First-principles data

TiSi₂ (#70), freestanding nanowire (growth direction [001], diameter 0.43 nm), a shortest and c longest, Ti₃Si₆ per period, 9 atoms in total by PBEsol on rescaled r²SCAN geometries (remark: partly reconstructed from the ideal cut) → max. site magnetic moment 0.62 μ_B, minimum local magnetic moment (negative if antiparallel to the largest) -0.01 μ_B, summed site magnetic moments Σm_i per 9-atom cell 1.19 μ_B
4H-SiC (P63mc), Ga on Si's site next to Mg on Si's site, 4H polytype, charge 0, spin 3/2, on the hexagonal site of Si and the quasi-cubic site of Si, about Cs symmetry, nucleus: C with 3 Si at 1.86 Å and 1 Mg at 2.17 Å, 3.34 Å from the atom with the most spin by DFT-HSE06 → isotropic ¹³C hyperfine coupling constant 15.4 MHz, b(¹³C) (where A∥ = a + 2b) 12.6 MHz, spin-up minus spin-down electron count in the atom's Voronoi cell 0.408 electrons, s contribution to the site's PAW-sphere spin magnetisation 0.014 electrons, PAW-sphere p spin population of the atom 0.221 electrons
amorphous oxide with a metal composition of In:Ga:Zn = 1:2:1, O atom (bonded to 1 In, 2 Ga and 1 Zn; 3.88 Å from the defect) at an O vacancy with one H 2.4 Å away (charge -1; as H on metal; the missing O was bonded to 3 Ga; the metals nearest to the vacant site are Ga at 1.4 Å, Zn at 2.0 Å, Ga at 2.3 Å, Zn at 3.0 Å and Ga at 3.2 Å) by HSE06 on r²SCAN geometries (remark: such values missed their lab check; a learned potential made the glass; metals trap two of the electrons, and in HSE06 such forms are almost never as stable as charge +1) → ¹⁷O QCC (C_Q) 1.99 MHz
bixbyite In₂O₃, Ga at the In position paired with F in an interstitial position, charge 0, spin 1/2, on the In site with 6 O at a mean 2.18 Å, about C1 symmetry, nucleus: O with 1 Ga at 1.95 Å and 2 In at 2.24 to 2.32 Å, with the most spin by r²SCAN on HSE06 geometries → CQ(¹⁷O) -11.6 MHz, spin-up minus spin-down electron count in the atom's Voronoi cell 0.783 electrons
uncovered (111) face of copper, N atom (in H3N2; bonded to 2 H and N, and to Cu of the surface) of the adsorbed product of the step N2H4 → NHNH2* + H* (N2H4 dissociates at a bond to H), adsorbate coverage of 1.14 per nm² by RPBE ΔSCF on r²SCAN+rVV10 geometries (remark: not checked against measurements; the product may have lower forms) → EB(N 1s) + Φ(adsorbate-free surface) − EB(N 1s, N bonded to 2 H and N in N₂H₄ gas) -1.08 eV
outward migration of oxygen at the Co/Si-terminated (110) surface of CoSi₂, 1.2 O atoms/nm², from the most stable subsurface site within 2.15 Å of the surface to the most stable surface site by r²SCAN+rVV10 on rescaled rev-vdW-DF2 geometries (remark: not checked against measurements; a lower route may have been missed) → overall classical barrier height (ZPE excluded) 0.90 eV
amorphous oxide with a metal composition of In:Ga:Zn = 1:1:2, Zn atom (bonded to 5 O; to 4 O without the defect; 3.75 Å from the defect) at an O vacancy holding two H (charge 0; as two H on metals; the missing O was bonded to 1 Ga and 2 Zn; nearest metals Ga at 1.9 Å, Zn at 1.9 Å, Zn at 2.1 Å, Zn at 3.1 Å and Ga at 3.3 Å) by HSE06 on r²SCAN geometries (remark: such values missed their lab check; a learned potential made the glass) → nuclear quadrupole coupling constant C_Q of ⁶⁷Zn 13.6 MHz
α-cristobalite SiO₂(101) with 4.9 F per nm², further modified by adding HF (3.7 per nm²), recoil ejection of OSiF2(OH) from the surface, single trajectory, recoil energy 12.48 eV, whole OSiF₂(OH) group kicked along the outward surface normal, 1 O–Si bond to the surface, group's O atom 2.60 Å below the topmost atom, 1.63 nm² cell, 0 K by r²SCAN molecular dynamics → Δz(OSiF₂(OH), t = 152.47 fs) 3.50 angstrom, Δz(OSiF₂(OH), t = 195.97 fs) 4.01 angstrom, Δz(OSiF₂(OH), t = 248.18 fs) 4.50 angstrom
Si₃Ge (P-4m2) doped with antimony to 3.8×10²⁰ cm⁻³ (1.04% of the silicon sites), ordered (non-random) alloy, ordered array of neutral dopants, site adjacent to 2 Si and 2 Ge atoms, undoped-host r2SCAN cell, site point group C2v, SOC off by DFT-r2SCAN (remark: not checked against measurements; another form is close in energy, and other methods may prefer it) → conduction valley energy at k = 0.33·Z (from Γ) relative to the CBM in the undoped host 0.189 eV, doping-induced change in the energy of the conduction valley at 0.33 of the way along Γ→Z relative to the CBM 0.002 eV
β-Ga2O3 (C2/m), N on O's site next to a vacancy of Ga, on the Ga site with 4 O neighbours at a mean 1.84 Å and the O site with 3 Ga neighbours at a mean 1.87 Å, net spin 1 μB at charge -1 and 0 μB at charge -2, in a metastable form at charge -1 by DD-r²SCAN (remark: one charge is never the lowest (negative U); the host also self-traps holes; such values missed their lab check) → vertical emission energy for radiative hole capture at charge state -2 1.40 eV, vertical hole photoionization energy of the defect in charge state -1 4.92 eV
amorphous oxide with a metal composition of In:Ga:Zn = 2:3:1, Zn atom (neighbours O at 1.90, 1.92, 2.01 and 2.08 Å; nearest metal Ga at 3.01 Å; 2.35 Å from the defect) at an O vacancy (charge +2; the missing O was bonded to 2 In, 1 Ga and 1 Zn; nearest metals In at 2.3 Å, Zn at 2.3 Å, In at 2.9 Å, Ga at 2.9 Å and Ga at 3.4 Å) by r²SCAN ΔSCF (remark: not checked against measurements; a learned potential made the glass; without the cell's charged background, about 0.2 eV higher per unit of positive charge) → Zn 2p core-level shift (CLS) from the mean Zn binding energy in the pristine film 0.01 eV
Ge in place of Ga at the 180° domain wall on (21-30) in wurtzite GaN, an IDB* with a kink every 2½ cells, whose step moves those kinks, charge +1, one defect per 87 Å² of wall by HSE06 on r²SCAN+rVV10 geometries (remark: not checked against measurements; uncorrected for its images' field, which can attract the wall) → defect-to-DW binding energy (positive means attraction) 0.104 eV, absolute energy difference between the two domains 0.000 eV
interstitial oxygen near the interface between amorphous HfO₂ and the underlying amorphous InGa₃Zn₂O₈, 0.7 Å inside a-HfO₂ from interface 1, coordinated by 1 O (q = +2) or by 2 Hf and 2 Zn (q = -2) by DFT-HSE06 (remark: one site in one model; not converged with the cell's size; its depth differs with its charge; this method missed its lab check) → +2/+1 trap level above the valence band edge of amorphous InGa₃Zn₂O₈ 1.35 eV, thermodynamic transition level (+2/+1), energy below the conduction band minimum of amorphous InGa₃Zn₂O₈ 1.51 eV, +2/+1 trap level above the valence band edge of amorphous HfO₂ 0.79 eV, thermodynamic transition level (+2/+1), energy below the conduction band minimum of amorphous HfO₂ 4.76 eV
antipolar orthorhombic (Pbca) Hf0.5Zr0.5O2 with Ba on 3.12% of the cation sites and compensating vacancies on 1.56% of the O sites, clamped to the polar phase's (111) plane at 0% biaxial strain, in its own lowest orientation, one quasi-random Zr16Hf15BaO63 cell by DFT-PBEsol (remark: not checked against measurements) → calculated E_gap (counting any defect levels) 3.88 eV
amorphous oxide with a metal composition of In:Ga:Zn = 1:3:2, O atom (bonded to 2 In and 2 Ga; 2.42 Å from the defect) at an O vacancy (charge +2; the missing O was bonded to 1 In, 2 Ga and 1 Zn; nearest metals In at 2.1 Å, Zn at 2.3 Å, Ga at 2.4 Å, Ga at 2.4 Å and In at 2.8 Å) by DFT-r2SCAN (remark: not checked against measurements; a learned potential made the glass; without the cell's charged background, about 0.2 eV higher per unit of positive charge; with the core hole its sign may differ) → initial-state contribution to the O 1s binding energy shift from the average over O atoms in the defect-free film 0.79 eV, O 1s binding energy shift without final-state effects, relative to the same atom in the absence of the defect 0.58 eV
amorphous In-Ga-O with In:Ga = 3:1, Ga atom (bonded to 4 O at 1.81 to 1.86 Å) (the 2nd highest in coupling of 3 such), defect-free, melt-quenched sample 7 by HSE06 on r²SCAN geometries (remark: such values missed their lab check; a learned potential made the glass) → ⁷¹Ga quadrupole coupling constant (C_Q) -10.6 MHz